First-principles data

GdCdSn (P63/mmc), (10-12) surface / r2SCAN / surface energy 1.00 J/m^2
AgAlGeSe4 (I-4) / r2SCAN / G-modulus 19 GPa / Young modulus 47 GPa
Ag5B3 (I4/mcm), (103) surface / r2SCAN / E_vac − EF 4.58 eV
rocksalt SrO / Boltzmann equation in the hybrid HSE06 / κC/(κP + κC) at 300 K (phonon BTE, HSE06) 1.00 % / max/min LTC anisotropy at 300 K (DFT-HSE06 + BTE) 1.00 / min. principal κL (300 K, BTE, HSE06) 11.68 W/(m·K) / average phonon linewidth as a percentage of frequency at 300 K from a BTE calculation at the HSE06 level 2.99 % / direction-averaged lattice thermal conductivity κ_lat at 300 K from the HSE06 phonon BTE 11.68 W/(m·K) / isotropically averaged κph for 20 nm grains at 300 K at the HSE06 level 4.06 W/(m·K); vs experiment: thermal conductivity = 0.12 W/(cm K) (rocksalt, 298 K)
Mn2Ni5Ge (Pbam) / PBEsol / mean spin polarisation of the phonon-limited current 77 % / largest phonon-limited transport spin polarisation along any direction 83 % / unsigned mean current spin polarisation with phonon scattering alone 77 % / phonon-limited electrical resistivity at 300 K in the lowest-resistivity direction 10.70 micro-ohm cm
Ta2Os5SiB2 (P4/mbm), gap: HSE06 / r2SCAN, with independent particles / thickness giving an optical density (OD) of 3 at a wavelength of 193 nm 41 nm / index of refraction of the film at 193 nm 2.24 / extinction coefficient k of the film at 193 nm 2.51
SnZnCuAgTe4 (I-4, no. 82), (1 0 2) face / r2SCAN+rVV10 / surface energy 0.47 J/m^2
BiGeTe3 (P-31m, no. 162) / r2SCAN+rVV10 / G-modulus 13 GPa / Young modulus 33 GPa